* monoclinic Hf1 S4 Zr1 (C2/m, monoclinic), two-dimensional (2D) nanosheet, 2-layer: optB88-vdW harmonic mean of the directional hole effective masses 0.264 m₀
* tetragonal Mg1 Nb1 O6 Ta1 (P4_2nm, tetragonal): PBE harmonic mean of the directional hole effective masses 2.045 m₀
* CdMg2ZnSe4 (P-42m): PBEsol+D3(BJ) harmonic mean of the directional hole effective masses 0.332 m₀
* monoclinic Hf1 S6 Se2 Sn3 (C2/m, monoclinic): PBE+D3(BJ) harmonic mean of the directional hole effective masses 0.389 m₀, G_Hill 21.25 GPa, VRH Young's modulus 52.91 GPa, maximum phonon frequency at Γ (simulation cell) 318.3 cm-1, energy of mixing ΔE_mix (reference states: Sn2SeS3 and Hf2SeS3, both in space group P-3m1) 52.10 meV/atom, isotropic Poisson ratio (VRH) 0.245
* ScAlB2N4 (Pm): LDA harmonic mean of the directional hole effective masses 1.697 m₀
* monoclinic Br1 I3 P4 Sn4 (Cm, monoclinic): PBEsol harmonic mean of the directional hole effective masses 0.594 m₀, energy of mixing ΔE_mix (reference states: SnPI and SnPBr, both in space group Cm) 0.921 meV/atom
* rhombohedral In2 S1 Se1 (R3m, rhombohedral), two-dimensional (2D) nanosheet, 4-layer: PBE+D3(BJ) harmonic mean of the directional hole effective masses 2.323 m₀
* Mg2BrCl3 (Cm): RPBE+D3 (remark: doubtful) harmonic mean of the directional hole effective masses 1.103 m₀
* CsTlSnCl6 (F-43m): PBEsol (remark: doubtful) harmonic mean of the directional hole effective masses 1.582 m₀
* BaSrCu4O4 (I-4m2): WC (remark: doubtful) harmonic mean of the directional hole effective masses 1.300 m₀
* InGa5Al2As8 (Pm): PBE harmonic mean of the directional hole effective masses 0.118 m₀
* orthorhombic Ge2 Hf1 O16 Si2 Sn3 (Pmm2, orthorhombic): PBE harmonic mean of the directional hole effective masses 1.502 m₀, energy of mixing ΔE_mix (reference states: Sn2SiGeO8 and Hf2SiGeO8, both in space group Immm) 5.757 meV/atom
* orthorhombic As1 Cs2 P1 Si1 (Ima2, orthorhombic): PBEsol harmonic mean of the directional hole effective masses 0.676 m₀, energy of mixing ΔE_mix (reference states: Cs2SiP2 and Cs2SiAs2, both in space group Ibam) 2.435 meV/atom
* trigonal Ge2 Sb1 Sc1 Se5 (P3m1, trigonal), two-dimensional (2D) nanosheet, 1-layer slab: LDA harmonic mean of the directional hole effective masses 0.313 m₀
* Sn2S3Se (Cm), sheet, 1 layer: PBE+D3(BJ) harmonic mean of the directional hole effective masses 0.467 m₀
* monoclinic Ge1 Mg2 N4 Si1 (P2_1, monoclinic): LDA harmonic mean of the directional hole effective masses 1.459 m₀
* body-centered tetragonal C: r²SCAN harmonic mean of the directional hole effective masses 0.468 m₀, maximum phonon frequency at Γ (simulation cell) 1341 cm-1; vs measured: C (diamond, Fd-3m): hole mass 1.1 m_e (single crystal, effective mass from Hall data, natural p-type, Hall measurements)
* Ga2Al2SiO8 (C2/m): PBEsol harmonic mean of the directional hole effective masses 3.422 m₀
* monoclinic Al1 As4 Ga3 (Pm, monoclinic): r2SCAN+D3(BJ) harmonic mean of the directional hole effective masses 0.188 m₀
* 2H-SnS2 (P-3m1, trigonal), two-dimensional (2D) nanosheet, 1-layer slab: optB86b-vdW harmonic mean of the directional hole effective masses 0.460 m₀
* tetragonal K1 La1 O6 Ti1 Zr1 (I-4, tetragonal): r²SCAN (remark: doubtful) harmonic mean of the directional hole effective masses 1.307 m₀
* beta-GaS, two-dimensional (2D) nanosheet, 2-layer: PBE+D3(BJ) (remark: doubtful) harmonic mean of the directional hole effective masses 4.282 m₀
* hexagonal Hf2 N2 S1 (P6_3/mmc, hexagonal): PBEsol harmonic mean of the directional hole effective masses 0.423 m₀, G_Hill 80.45 GPa, VRH Young's modulus 210.7 GPa, elastic stiffness constant C11 304.2 GPa, elastic stiffness constant C12 172.4 GPa
* monoclinic Cd1 Mg1 O8 Zn6 (Cm, monoclinic): PBEsol harmonic mean of the directional hole effective masses 0.538 m₀, energy of mixing ΔE_mix (reference states: CdZn3O4 and MgZn3O4, both in space group Pm) 2.618 meV/atom
* Pb4HfZrSn2O12 (Amm2): PBE harmonic mean of the directional hole effective masses 0.693 m₀
* Ba3Zr2SnO9 (Cmmm): LDA (remark: doubtful) harmonic mean of the directional hole effective masses 1.129 m₀
* monoclinic Hf1 S4 Ti1 (P2/m, monoclinic), two-dimensional (2D) nanosheet, 2-layer: LDA (remark: doubtful: the gap is so narrow that the bands may be inverted) harmonic mean of the directional hole effective masses 0.181 m₀
* monoclinic Ag1 As2 Au1 K4 (C2/m, monoclinic): PBEsol harmonic mean of the directional hole effective masses 1.573 m₀, G_Hill 11.74 GPa, VRH Young's modulus 30.18 GPa, maximum phonon frequency at Γ (simulation cell) 223.7 cm-1
* orthorhombic Cd2 Hf1 O4 (Pbam, orthorhombic): PBE harmonic mean of the directional hole effective masses 1.151 m₀
* monoclinic H2 Li1 N1 O3 (P2_1/c, monoclinic): r²SCAN (remark: doubtful) harmonic mean of the directional hole effective masses 6.209 m₀
* rhombohedral N4 Pb1 Si2 (R3m, rhombohedral): GFN1-xTB (tight binding) (remark: doubtful) harmonic mean of the directional hole effective masses 2.914 m₀
* triclinic Al5 As1 P1 Sb3 (P1, triclinic): PBE harmonic mean of the directional hole effective masses 0.244 m₀, energy of mixing ΔE_mix (reference states: Al5P4As and Al5Sb4As, both in space group I-4) 18.96 meV/atom